First-principles data

Compound; Case; Theory; Remark; ¹⁷O quadrupolar coupling constant C_Q [MHz]
Ga2O3 in the amorphous phase; "O atom (bonded to 3 Ga; 2.80 Å from the defect) at an O vacancy holding one H (charge +1; as H on metal; the missing O was bonded to 3 Ga; nearest metals Ga at 1.7 Å, Ga at 1.9 Å, Ga at 2.1 Å, Ga at 3.3 Å and Ga at 3.4 Å)"; LAK on r2SCAN geometries; "such values missed their lab check; a learned potential made the glass"; 6.24